{"formula": "HgP2", "sg": "Pna21, #33", "xc": "GGA-PBEsol", "shear sound speed (polycrystalline) [km/s]": 2.246, "Debye temperature from elastic constants [K]": 264.0}
{"formula": "α-As2Se3", "case": "lead incorporated on the arsenic sublattice (site 2 of 2), 1 in 16", "xc": "rVV10", "remark": "doubtful", "energy of substitution [eV]": 0.04}